ScLuY$_{2}$O$_{6}$ (11$\bar{2}$0) (P$\bar{6}$m2) (7.2 Å thick) was studied in HSEsol+SOC (remark: doubtful: it includes the strain energy of another functional's geometry), where its surface formation energy equals 1.3 J m-2.

Within r²SCAN+rVV10, neutral antisite Fe on the Cr sublattice in Ni$_{6}$FeCr (P4/mmm) (periodic cell with 32 atoms) is found to have an electronic DOS in a window of about ±0.4 eV centered on the Fermi energy of 0.758 states/eV per atom, a spin polarization near the Fermi level of 1.80 %, a total magnetic moment per cell of 39.76 Bohr magnetons and a highest spin magnetic moment among all atomic sites of 3.229 Bohr magnetons.

Within optB88-vdW, Sn substituting for Al in HfCu2Al (P63/mmc) (1 in 8) (remark: doubtful: it includes the strain energy of another functional's geometry) is found to have a substitution energy of 1.0 eV.

Within DFT (LDA), Ir substituting for Si in β-Sr2SiO4 (P21/c) (1 in 4) (remark: doubtful) is found to have a calculated widest DOS gap near the Fermi level E$_{F}$ of 1.742 eV.

Within DFT-PBEsol, ordered Mg$_{0.5}$Zn$_{0.5}$Te (010) (Pna2$_{1}$) (8.9 Å thick) is found to have a surface formation energy of 0.3 J m-2.

Within DFT-HSE06, Cu-site Nb (site 2 of 2) in Cu$_{3}$AsSe$_{4}$ (I$\bar{4}$2m) (1 out of 15) (remark: doubtful: the run may have ended in a false, metastable or unconverged electronic or spin state) is found to have an electronic DOS in a window of about ±0.4 eV centered on the Fermi energy of 0.209 states/eV per atom.

Within rev-vdW-DF2, Mo$_{3}$TaSSe$_{7}$ (P3m1) is found to have an electronic DOS in a window of about ±0.4 eV centered on the Fermi energy of 0.233 states/eV per atom.

SnAg$_{2}$CaGe (Cmcm) was studied in PET-OMat-S (machine-learned potential), where its v$_{t}$ (polycrystal) equals 1.582 km s⁻¹ and its θ$_{D}$ from elastic constants equals 186.1 K.

AgBaF$_{6}$ (R$\bar{3}$m) was studied in DFT-PBEsol, where its volume equals 14 A^3/atom.

MgKRbH$_{4}$ (100) (I4mm) (6.1 Å thick) was studied in DFT-r2SCAN, where its conduction band minimum below the vacuum level equals 0.7 eV.

Within DFT-PBEsol, Sn$_{2}$Mg$_{3}$Sr$_{3}$O (P1) is found to have a volume of 26 A^3/atom.

Within DFT-r2SCAN, Bi$_{2}$LaSb$_{2}$ (100) (Cmcm) (9.0 Å thick) is found to have a WF of 3.8 eV.

Ga$_{2}$In$_{4}$Sb$_{5}$P (C2) was studied in DFT-r2SCAN, where its volume equals 26 A^3/atom.

The (110) surface of Hf2Zr3C2N3 (I4/mmm) (4.6 Å film) was studied in DFT-HSE06, where its calculated VBM–CBM gap equals 0.0 eV.

PtRuTa$_{2}$ (I4/mmm) was studied in DFT-PBEsol, where its ΔH$_{f}$ equals -0.5 eV per atom.

Within AM05, CsHS (101) (I4/m) (18.0 Å thick) is found to have a conduction band minimum below the vacuum level of 0.5 eV.